## Nb2MoO6 (P-31c)
DFT-PBEsol results
volume: 11.2 Å³/atom